Calculated properties

compound  symmetry  case  method  result
hexagonal La2O3  P-3m1  N_O-Al_La complex, q = +4, 4-coordinate O site, point group C1  RPBE at r²SCAN's lattice  mean distance from N to 2 O neighbours (for the defect's N) 1.365 Å; mean distance from Al to 3 O neighbours (for the defect's Al) 1.777 Å
HfO2  Pca21  N on O's site next to Si on Hf's site, charge +3, at a 3-fold site of O, C1 symmetry  HSE06 at r²SCAN's lattice  mean distance from N to 2 O neighbours (for the defect's N) 1.440 Å; mean distance from Si to 2 O neighbours (for the defect's Si) 1.699 Å